Simulation summary

[DFT (PBE)] cotunnite HfO2 [Pnma], (001) surface, 6.5 Å film: surface energy = 0.8 J m⁻²
[r²SCAN+D3(BJ)] monoclinic KO3Cl, (010) slab, 11.2 Å thick film (remark: doubtful: it includes the strain energy of another functional's geometry): surface energy = 0.3 J m⁻²
[DFT (PBEsol)] corundum-type In2O3 [R-3c, No. 167], (0001) slab, 9.7 Å thick film: surface energy = 1.2 J m⁻²
[PET-OMAD-S (machine-learned potential)] Ta2O5 [Cmmm, No. 65], (010) slab, 6.5 Å thick film: surface energy = 0.8 J m⁻²
[DFT (PBEsol)] NiCu [P-6m2, No. 187], (11-20) slab, 8.6 Å thick film: surface energy = 2.4 J m⁻²
[WC] perovskite MgGeO3 [Pnma], (001) surface, 5.0 Å film (remark: doubtful: it includes the strain energy of another functional's geometry): surface energy = 1.3 J m⁻²
[MACE-MPA-0 (machine-learned potential)] MgCu [P4mm, No. 99], (110) slab, 8.8 Å thick film: surface energy = 0.9 J m⁻²
[PBE+D3(BJ)] Zn3SSeTe [Cm, No. 8], (010) slab, 8.2 Å thick film (remark: doubtful: it includes the strain energy of another functional's geometry): surface energy = 0.5 J m⁻²
[PET-OMat-S (machine-learned potential)] Ge5SSe2Te2 [Cm, No. 8], (010) slab, 8.0 Å thick film: surface energy = 0.2 J m⁻²
[DFT (PBE)] GaAl4P5 [R3m, No. 160], (11-20) slab, 7.8 Å thick film: surface energy = 0.9 J m⁻²
[DFT-LDA] MgSnN2 [R3m, No. 160], (11-20) slab, 3.4 Å thick film: surface energy = 1.4 J m⁻²
[vdW-DF-cx] La2Si3N4O3 [P-421m], (100) surface, 11.7 Å film (remark: doubtful: it includes the strain energy of another functional's geometry): surface energy = 2.5 J m⁻²
[DFT (PBE)] InAl2Sb3 [Imm2], (010) surface, 13.5 Å film: surface energy = 0.5 J m⁻²
[PET-OMat-S (machine-learned potential)] C54-TiSi2, (100) slab, 4.8 Å thick film: surface energy = 1.9 J m⁻²
[EAM (force field)] FeCo5 [P2/m, No. 10], (001) slab, 18.1 Å thick film: surface energy = 2.0 J m⁻²
[DFT (PBE)] InScZnO4 [R3m, No. 160], (11-20) slab, 5.1 Å thick film (remark: doubtful: it includes the strain energy of another functional's geometry): surface energy = 1.2 J m⁻²
[DFT (PBE)] B33 ZrNi, (001) slab, 12.2 Å thick film: surface energy = 1.9 J m⁻²
[PET-OMat-S (machine-learned potential)] YNbPd [I4mm], (110) surface, 11.4 Å film: surface energy = 1.2 J m⁻²
[DFT (PBE)] MnP-type NiSi [Pnma], (100) surface, 10.3 Å film (remark: doubtful: it includes the strain energy of another functional's geometry): surface energy = 2.1 J m⁻²
[DFT (r2SCAN)] In5P3Sb2 [R3m, No. 160], (11-20) slab, 6.5 Å thick film: surface energy = 0.5 J m⁻²
[DFT (PBEsol)] Ta5As4 [I4/m], (110) surface, 6.9 Å film: surface energy = 1.2 J m⁻²
[PET-OMat-S (machine-learned potential)] LiSrSbS3 [P21/c, No. 14], (010) slab, 12.4 Å thick film: surface energy = 0.6 J m⁻²
[PET-OMAD-S (machine-learned potential)] Ag, (111) slab, 16.4 Å thick film: surface energy = 1.0 J m⁻²; vs experiment: Ag (Fm-3m): mean surface energy 1.086 J/m²
[DFT (PBEsol)] NiAs-type PtPb, (10-10) slab, 14.9 Å thick film: surface energy = 0.8 J m⁻²